formula	space group	system	theory	remark	result
In7AlSb8	Amm2	-2% uniaxial strain along [010]	TM	doubtful: the gap is so narrow that the bands may be crossed or inverted	calculated band gap 0.1 eV
Sr2CdSb2	Cmc21	-	MACE-MPA-0 (machine-learned potential)	-	shear modulus (Hill average) 16.22 GPa; Young's modulus (Hill average) 40.66 GPa; Poisson's ratio (Hill average) 0.253; longitudinal speed of sound in a polycrystal 3.068 km/s; transverse speed of sound in a polycrystal 1.764 km/s; elastic Debye temperature 180.3 K